Calculated properties

1. (10-10)-oriented AlNiZr surface (P-62m), film thickness 17.9 Å: SevenNet-0 (machine-learned potential) surface energy 1.7 J/m²
2. (100)-oriented CuNi2Sn surface (Ama2), film thickness 8.5 Å: PBEsol surface energy 1.4 J/m²
3. NbP (niobium phosphide) (I41md), (110) surface plane, film thickness 8.2 Å: PBE (remark: doubtful: it includes the strain energy of another functional's geometry) surface energy 2.2 J/m²
4. (100)-oriented CdSb2 surface (Pna21), film thickness 17.0 Å: PET-OMAD-S (machine-learned potential) surface energy 0.2 J/m²
5. (100)-oriented Mg4S5Zn surface (C2/m), film thickness 15.9 Å: vdW-DF-cx (remark: doubtful: it includes the strain energy of another functional's geometry) surface energy 1.5 J/m²
6. Lu2PBi (R-3m), (11-20) surface, 8.0 Å film: MACE-MPA-0 (machine-learned potential) surface energy 1.0 J/m²
7. (010)-oriented AlAs6Ga5 surface (Cm), film thickness 12.2 Å: SevenNet-0 (machine-learned potential) surface energy 0.5 J/m²
8. rock-salt ZnO (Fm-3m), (001) surface, 10.7 Å film: PBEsol surface energy 0.8 J/m²
9. (100)-oriented FeLiP surface (P4/nmm), film thickness 5.5 Å: PBE (remark: doubtful) surface energy 1.6 J/m²
10. (0001)-oriented α-gallium oxide surface (R-3c), film thickness 4.5 Å: PBE surface energy 1.0 J/m²
11. (001)-oriented Ga2Hf surface (I41/amd), film thickness 18.9 Å: vdW-DF-C09 (remark: doubtful: it includes the strain energy of another functional's geometry) surface energy 1.7 J/m²
12. AgCuAl2 (R3m), (11-20) surface, 7.2 Å film: vdW-DF (remark: doubtful: it includes the strain energy of another functional's geometry) surface energy 0.9 J/m²
13. (100)-oriented Ni6Pt surface (C2/m), film thickness 14.9 Å: LDA surface energy 3.0 J/m²
14. scheelite-type RbTcO4 (I41/a), (001) surface, 6.5 Å film: PBEsol surface energy 0.1 J/m²
15. beta-ZrSi (Cmcm), (010) surface, 4.9 Å film: LDA (remark: doubtful: it includes the strain energy of another functional's geometry) surface energy 2.1 J/m²
16. (001)-oriented FeB-type titanium monosilicide surface (Pnma), film thickness 10.0 Å: PBE surface energy 2.4 J/m²